formula	symmetry	functional	absorption of a small sphere in water (400 to 700 nm) [μm²/μm³]	absorption of a small sphere in water (700 to 1350 nm) [μm²/μm³]
V3Fe5	Cmmm	r2SCAN	9.8	5.1
Zn5Ni5Y2	Pmmm	r2SCAN	20	4.6
Ga2ZnAg4Mg2	C2/m	r2SCAN	10	2.2
Zn15Ni2Sr2	R-3m	r2SCAN	15	3.5
AgSc2YC	P4/mmm	r2SCAN	16	7.0
Sc8CTe4Se3	R-3m	r2SCAN	15	10
La6AsSe5	C2/m	r²SCAN+rVV10	19	28
Rh6MgGeAs3	P-6m2	r2SCAN	13	5.0
CaIr6Ga12	R-3m	r2SCAN	14	7.4
Bi5Pt	Cm	r²SCAN+rVV10	11	3.0
NbScS4	C2/m	r²SCAN+rVV10	16	2.8
ZnRh2Ti	P4/mmm	r2SCAN	9.3	3.9